DFT results

When SrMg2Sb2 (P-3m1) (temperature: 300) is calculated with Boltzmann equation in r2SCAN, the r2SCAN BTE lattice thermal conductivity at room temperature, averaged over x, y and z is 7.55 W/mK, the smallest eigenvalue of the κL tensor at room temperature (r2SCAN-BTE) is 7.05 W/mK, the κL,max/κL,min at room temperature (r2SCAN, BTE) is 1.11, the average phonon linewidth-to-frequency ratio at room temperature from the Boltzmann transport equation with r2SCAN is 0.94 % and the off-diagonal fraction κOD/κL at room temperature (BTE, r2SCAN) is 0.97 %.

When FeSi4P4 (P1) (temperature: 300) is calculated with Boltzmann equation in r2SCAN, the r2SCAN BTE lattice thermal conductivity at room temperature, averaged over x, y and z is 44.14 W/mK, the smallest eigenvalue of the κL tensor at room temperature (r2SCAN-BTE) is 40.56 W/mK, the κL,max/κL,min at room temperature (r2SCAN, BTE) is 1.20, the average phonon linewidth-to-frequency ratio at room temperature from the Boltzmann transport equation with r2SCAN is 0.26 % and the off-diagonal fraction κOD/κL at room temperature (BTE, r2SCAN) is 0.20 %.

We ran Boltzmann equation in r2SCAN+rVV10 on the barium lanthanum telluride BaLa5Te8 (I-4) (temperature: 300) (remark: without scattering by electrons; metallic, and in good metals electrons carry most of the heat; the lattice part leaves out scattering by electrons, so may be too high) and found that its r2SCAN BTE lattice thermal conductivity at room temperature, averaged over x, y and z is 1.00 W/mK, its smallest eigenvalue of the κL tensor at room temperature (r2SCAN-BTE) is 0.98 W/mK and its κL,max/κL,min at room temperature (r2SCAN, BTE) is 1.04.

When AgSbSe (Pnma) (temperature: 300) is calculated with Boltzmann equation in r2SCAN, the r2SCAN BTE lattice thermal conductivity at room temperature, averaged over x, y and z is 0.82 W/mK, the average phonon linewidth-to-frequency ratio at room temperature from the Boltzmann transport equation with r2SCAN is 5.76 % and the off-diagonal fraction κOD/κL at room temperature (BTE, r2SCAN) is 11.12 %.

When Ga7Te10 (R32) (temperature: 300) is calculated with Boltzmann equation in r2SCAN, the r2SCAN BTE lattice thermal conductivity at room temperature, averaged over x, y and z is 1.39 W/mK, the smallest eigenvalue of the κL tensor at room temperature (r2SCAN-BTE) is 1.17 W/mK, the κL,max/κL,min at room temperature (r2SCAN, BTE) is 1.59, the average phonon linewidth-to-frequency ratio at room temperature from the Boltzmann transport equation with r2SCAN is 1.06 % and the off-diagonal fraction κOD/κL at room temperature (BTE, r2SCAN) is 6.43 %.

We ran Boltzmann equation in r2SCAN+rVV10 on the rhodium arsenide RhAs2 (P21/c) (temperature: 300) and found that its r2SCAN BTE lattice thermal conductivity at room temperature, averaged over x, y and z is 30.35 W/mK, its smallest eigenvalue of the κL tensor at room temperature (r2SCAN-BTE) is 26.53 W/mK, its κL,max/κL,min at room temperature (r2SCAN, BTE) is 1.23, its average phonon linewidth-to-frequency ratio at room temperature from the Boltzmann transport equation with r2SCAN is 0.21 % and its off-diagonal fraction κOD/κL at room temperature (BTE, r2SCAN) is 0.34 %.